{"formula": "AgCu11Al4", "sg": "P-4m2", "xc": "DFT-PBE", "electronic density of states near the Fermi level (within about 0.4 eV) [states/eV per atom]": 0.300}
{"formula": "Ta2W2Se5Te3", "sg": "P3m1, no. 156", "xc": "LDA+SOC", "electronic density of states near the Fermi level (within about 0.4 eV) [states/eV per atom]": 0.396}
{"formula": "GaAl2As3", "sg": "Cmcm, no. 63", "xc": "r2SCAN+rVV10", "electronic density of states near the Fermi level (within about 0.4 eV) [states/eV per atom]": 0.306}
{"formula": "Co3S4", "sg": "Fd-3m", "case": "+3.6% shear strain between [110] and [001]", "xc": "DFT-PBEsol", "electronic density of states near the Fermi level (within about 0.4 eV) [states/eV per atom]": 0.652}
{"formula": "Ti2CoPtSi2", "sg": "P21/m, no. 11", "case": "uniaxial [100] strain of +2.4%", "xc": "DFT-PBE", "electronic density of states near the Fermi level (within about 0.4 eV) [states/eV per atom]": 0.644}
{"formula": "ZrTi7N4", "sg": "Cm, no. 8", "case": "ε_biax = +2% in the (001) plane", "xc": "DFT (LDA)", "electronic density of states near the Fermi level (within about 0.4 eV) [states/eV per atom]": 0.553}
{"formula": "Y2Sc5N7", "sg": "R-3m, no. 166", "case": "ε_biax = +2% in the (0001) plane", "xc": "DFT (LDA)", "electronic density of states near the Fermi level (within about 0.4 eV) [states/eV per atom]": 0.046, "elastic strain energy [meV/atom]": 12.82, "direction-averaged in-plane stress σ_ip (positive for tension) [GPa]": 8.664}
{"formula": "NaGe5", "sg": "P-421m", "case": "-1% uniaxial strain along [110]", "xc": "DFT (LDA)", "electronic density of states near the Fermi level (within about 0.4 eV) [states/eV per atom]": 0.195, "uniaxial stress (tension positive) [GPa]": -1.380}
{"formula": "Sn2S3Te", "sg": "P3m1, no. 156", "case": "ε_biax = +2.4% in the (0001) plane", "xc": "rev-vdW-DF2", "electronic density of states near the Fermi level (within about 0.4 eV) [states/eV per atom]": 0.244}
{"formula": "Pb3SnRu2O9", "sg": "P4/mmm, no. 123", "xc": "r2SCAN+rVV10", "electronic density of states near the Fermi level (within about 0.4 eV) [states/eV per atom]": 0.198, "spin polarisation in the vicinity of the Fermi level [%]": -60.96, "largest single-site spin moment (m_max) [Bohr magnetons]": 1.092}
{"formula": "WMo3N2", "sg": "C2/m, no. 12", "case": "ε_biax = -2% in the (010) plane", "xc": "DFT (LDA)", "electronic density of states near the Fermi level (within about 0.4 eV) [states/eV per atom]": 0.557, "elastic strain energy [meV/atom]": 19.90, "direction-averaged in-plane stress σ_ip (positive for tension) [GPa]": -14.05}
{"formula": "tin ditelluride", "sg": "Fd-3m, no. 227", "case": "ε_biax = -1.5% in the (001) plane", "xc": "PBE+D3(BJ)", "electronic density of states near the Fermi level (within about 0.4 eV) [states/eV per atom]": 0.645, "direction-averaged in-plane stress σ_ip (positive for tension) [GPa]": -0.617}
{"formula": "As8Te9", "sg": "R-3m", "xc": "DFT (LDA)", "electronic density of states near the Fermi level (within about 0.4 eV) [states/eV per atom]": 0.208}
{"formula": "HfMo5CN5", "sg": "P3m1, no. 156", "xc": "r2SCAN+rVV10", "electronic density of states near the Fermi level (within about 0.4 eV) [states/eV per atom]": 0.393}
{"formula": "HfWO4", "sg": "Pc, no. 7", "case": "+2.25% shear deformation between [001] and [010]", "xc": "DFT-PBEsol", "remark": "doubtful: the average over energy may be far from the value at the Fermi level itself, and can even change the other way", "electronic density of states near the Fermi level (within about 0.4 eV) [states/eV per atom]": 0.341}
{"formula": "Ga2SbB3N6", "sg": "P3m1, no. 156", "xc": "PBEsol+SOC", "electronic density of states near the Fermi level (within about 0.4 eV) [states/eV per atom]": 0.139}
{"formula": "Fe", "sg": "I4/mmm", "case": "-3% biaxial strain in the (100) plane", "experiment": "unstrained Fe (γ, Fm-3m): ordered moment = 0.7 μB (for Fe, neutron diffraction)", "xc": "DFT-PBEsol", "electronic density of states near the Fermi level (within about 0.4 eV) [states/eV per atom]": 1.319, "largest single-site spin moment (m_max) [Bohr magnetons]": 1.222}
{"formula": "TiTaWN3", "sg": "Pm, no. 6", "case": "at 4.5 gigapascals", "xc": "DFT (LDA)", "electronic density of states near the Fermi level (within about 0.4 eV) [states/eV per atom]": 0.214}
{"formula": "Si3C2Ge", "sg": "Cm, no. 8", "case": "(001) in-plane biaxial strain of +1.5%, no out-of-plane cell relaxation", "xc": "DFT-r2SCAN", "electronic density of states near the Fermi level (within about 0.4 eV) [states/eV per atom]": 0.101, "direction-averaged in-plane stress σ_ip (positive for tension) [GPa]": 4.377}
{"formula": "Sb4Ga3BN8", "sg": "Pm", "xc": "LAK", "electronic density of states near the Fermi level (within about 0.4 eV) [states/eV per atom]": 0.183}
{"formula": "TaNb3C4", "sg": "Pmm2, no. 25", "case": "fixed TaNb3N4 cell", "xc": "DFT-r2SCAN", "electronic density of states near the Fermi level (within about 0.4 eV) [states/eV per atom]": 0.241}
{"formula": "In3Au2AlSb6", "sg": "C222, no. 21", "case": "fixed In3Ga2AlSb6 cell", "xc": "DFT-PBEsol", "electronic density of states near the Fermi level (within about 0.4 eV) [states/eV per atom]": 0.473}
{"formula": "ZrWN2", "sg": "P3m1, no. 156", "xc": "DFT (LDA)", "electronic density of states near the Fermi level (within about 0.4 eV) [states/eV per atom]": 0.370}
{"formula": "Ta2Si4C5", "sg": "R-3m, no. 166", "xc": "DFT-r2SCAN", "electronic density of states near the Fermi level (within about 0.4 eV) [states/eV per atom]": 0.166}
{"formula": "In5GaSb6", "sg": "C2/m", "case": "at 0.5 GPa", "xc": "rSCAN", "electronic density of states near the Fermi level (within about 0.4 eV) [states/eV per atom]": 0.511}
{"formula": "W2SO9", "sg": "Cmmm, no. 65", "xc": "BLYP", "electronic density of states near the Fermi level (within about 0.4 eV) [states/eV per atom]": 0.266}
{"formula": "Fe9Pt2Pd", "sg": "P4/mmm, no. 123", "xc": "PW91", "electronic density of states near the Fermi level (within about 0.4 eV) [states/eV per atom]": 1.101, "spin polarisation in the vicinity of the Fermi level [%]": -54.79, "largest single-site spin moment (m_max) [Bohr magnetons]": 2.699}
{"formula": "Mn2CoNi", "sg": "Pmmm, no. 47", "xc": "DFT (LDA)", "electronic density of states near the Fermi level (within about 0.4 eV) [states/eV per atom]": 1.335, "largest single-site spin moment (m_max) [Bohr magnetons]": 1.940}
{"formula": "W3ReS4Se4", "sg": "P3m1, no. 156", "xc": "rev-vdW-DF2", "electronic density of states near the Fermi level (within about 0.4 eV) [states/eV per atom]": 0.243}
{"formula": "Fe2SSe", "sg": "P21/m, no. 11", "xc": "DFT (LDA)", "electronic density of states near the Fermi level (within about 0.4 eV) [states/eV per atom]": 1.008, "largest single-site spin moment (m_max) [Bohr magnetons]": 1.670}
{"formula": "Th2Sb2SeO", "sg": "P21/m, no. 11", "case": "at 3 gigapascals", "xc": "DFT-PBEsol", "electronic density of states near the Fermi level (within about 0.4 eV) [states/eV per atom]": 0.495}
{"formula": "Mn3Co2PtGe6", "sg": "Cmmm, no. 65", "xc": "DFT-PBEsol", "electronic density of states near the Fermi level (within about 0.4 eV) [states/eV per atom]": 0.555, "spin polarisation in the vicinity of the Fermi level [%]": 9.42, "largest single-site spin moment (m_max) [Bohr magnetons]": 2.049}